DFT results

extra Rh atom in OSG (SiCOH) in which one quarter of the bridges are CH₂, defect charge 0, energetically preferred site of each cell, arithmetic mean over cells
functional: DFT (r2SCAN)
remark: not checked against measurements; the glass is a bond-switching model
solution energy (against bulk Rh): 3.31 eV
solution energy (against a free Rh atom): -2.10 eV

RhSi (space group Pnma, orthorhombic), palladium-on-silicon substitution (PdSi)
functional: optB86b-vdW on r2SCAN geometries
remark: not checked against measurements
solution energy (against bulk Pd and bulk Si): 2.88 eV

Re (space group P6₃/mmc, hexagonal), magnesium substitutional (MgRe)
functional: PBEsol on r2SCAN geometries
remark: not checked against measurements
solution energy (against bulk Mg): 1.62 eV

NbB₂ (space group P6/mmm, hexagonal), tungsten interstitial (Wᵢ)
functional: PBEsol on r2SCAN geometries
remark: not checked against measurements; it pushes an atom of B off its site
solution energy (against bulk W): 10.65 eV

Au (space group Fm3̄m, cubic), scandium substitutional (ScAu)
functional: optB86b-vdW on r2SCAN geometries
remark: not checked against measurements
solution energy (against bulk Sc): -2.58 eV

RhAl (space group Pm3̄m, cubic), yttrium-on-rhodium substitution (YRh), chemical potentials bounded by the elemental phases or spontaneous vacancy formation, competing compounds not considered
functional: PBEsol on r2SCAN geometries
remark: not checked against measurements; may not be converged with the cell's size
solution energy (Rh-rich, Y from bulk Y): 3.85 eV
solution energy (Al-rich, Y from bulk Y): 1.92 eV

an extra Sn atom in amorphous W2N, relaxed from the largest voids, mean over sites
functional: DFT (r2SCAN)
remark: not checked against measurements; a learned potential made the glass; an estimate, as the glass settled further at some sites; the glass settled further at some sites
solution energy (against bulk Sn): 1.17 eV

ZrSi₂ (space group Cmcm, orthorhombic), vanadium interstitial
functional: optB86b-vdW on r2SCAN geometries
remark: not checked against measurements
solution energy (against bulk V): 0.93 eV

MoSi2 (space group I4/mmm), Os on Si's site
functional: DFT (r2SCAN)
remark: not checked against measurements; may not be converged with the cell's size
solution energy (against bulk Os and bulk Si): 4.11 eV

WSi2 (space group I4/mmm), Cl trapped at a vacancy of W, Cl next to 5 Si, including the vacancy's formation, Cl taken from Cl2 gas, removed W referred to the pure element
functional: DFT (r2SCAN)
remark: not checked against measurements; vacancy energies converge slowly with the cell's size in this crystal
solution energy (without zero-point energy): 6.04 eV
solution energy (with zero-point energy): 6.07 eV

VC (space group Fm-3m), interstitial B, most stable site, B next to 4 C and 4 V, B taken from B2H6 with release of H2
functional: RPBE on rescaled r2SCAN geometries
remark: not checked against measurements; run without spin, though r2SCAN would give the crystal moments
solution energy (without zero-point energy): 1.70 eV
solution energy (with zero-point energy from r2SCAN): 1.41 eV

Nb₄N₃ (space group I4/mmm, tetragonal), gallium-on-nitrogen substitution (GaN), lowest-energy inequivalent site
functional: optB86b-vdW on r2SCAN geometries
remark: not checked against measurements
solution energy (against bulk Ga and N2): 6.41 eV

V₂AlC (space group P6₃/mmc, hexagonal), one N atom captured by the C monovacancy, C vacancy creation plus N insertion beside 6 V, chemical potentials set by N₂ gas and pure carbon
functional: RPBE on rescaled r2SCAN geometries
remark: not checked against measurements
solution energy (without zero-point energy): -0.70 eV
solution energy (with zero-point energy from r2SCAN): -0.66 eV

NiSi2 (space group Fm-3m), Sb on Ni's site
functional: optB86b-vdW on r2SCAN geometries
remark: not checked against measurements
solution energy (against bulk Sb and bulk Ni): 5.28 eV

NbSi₂ (space group P6₂22, hexagonal), aluminum-on-niobium substitution (AlNb), chemical potentials bounded by the elemental phases or spontaneous vacancy formation, competing compounds not considered
functional: RPBE on r2SCAN geometries
remark: not checked against measurements
solution energy (Nb-rich, Al from bulk Al): 3.05 eV
solution energy (Si-rich, Al from bulk Al): 1.47 eV

MoN (space group Pnma), Li on Mo's site
functional: PBEsol on r2SCAN geometries
remark: not checked against measurements; the perfect host can distort, which makes this less sure
solution energy (against bulk Li and bulk Mo): -0.74 eV

an extra Zn atom in hydrogenated amorphous silicon, with 10% H, charge 0, mean over cells' lowest sites
functional: DFT (r2SCAN)
remark: not checked against measurements; a learned potential made the glass; the glass settled further in some cells
solution energy (against bulk Zn): -0.12 eV
solution energy (against a free Zn atom): -1.60 eV

Ru₂Al₃ (space group I4/mmm, tetragonal), lanthanum-on-ruthenium substitution (LaRu), chemical potentials bounded by the elemental phases or spontaneous vacancy formation, competing compounds not considered
functional: DFT (r2SCAN)
remark: not checked against measurements
solution energy (Ru-rich, La from bulk La): 4.71 eV
solution energy (Al-rich, La from bulk La): 2.79 eV

Ta₅N₆ (space group P6₃/mcm, hexagonal), one O atom captured by the N monovacancy, O with 5 Ta and 1 N neighbors, including N vacancy formation, chemical potentials from gaseous O₂ for O and the pure element for N
functional: r2SCAN+rVV10 on rescaled r2SCAN geometries
remark: not checked against measurements; the real crystal is probably full of vacancies, unlike this ideal one
solution energy (without zero-point energy): -1.23 eV
solution energy (with zero-point energy from r2SCAN): -1.20 eV

TiSi₂ (space group Cmcm, orthorhombic), nitrogen interstitial (Nᵢ), lowest-energy site, N coordinated by 3 Si and 2 Ti, N from NH₃ with H₂ as by-product
functional: RPBE on rescaled r2SCAN geometries
remark: not checked against measurements
solution energy (without zero-point energy): 2.29 eV
solution energy (with zero-point energy from r2SCAN): 1.90 eV

VSi₂ (space group P6₂22, hexagonal), boron interstitial (Bᵢ), most favorable B site, 4 Si + 4 V coordination, μ_B = μ(α-rhombohedral B)
functional: DFT (r2SCAN)
remark: not checked against measurements
solution energy (without zero-point energy): 1.32 eV

TiB₂ (space group P6/mmm, hexagonal), one Cl atom captured by the B monovacancy, Cl coordination: 3 B + 6 Ti, incl. E_f(V_B) vs. elemental B, Cl source: HCl, H₂ released
functional: r2SCAN+rVV10 on rescaled r2SCAN geometries
remark: not checked against measurements
solution energy (without zero-point energy): 9.64 eV
solution energy (with zero-point energy from r2SCAN): 9.65 eV

W₂C (space group P3̄1m, trigonal), bismuth-on-tungsten substitution (BiW), chemical potentials bounded by the elemental phases or spontaneous vacancy formation, competing compounds not considered
functional: RPBE on r2SCAN geometries
remark: not checked against measurements
solution energy (W-rich, Bi from bulk Bi): 5.48 eV
solution energy (C-rich, Bi from bulk Bi): 5.43 eV

OsAl (space group Pm3̄m, cubic), tin-on-osmium substitution (SnOs)
functional: optB86b-vdW on r2SCAN geometries
remark: not checked against measurements
solution energy (against bulk Sn and bulk Os): 1.35 eV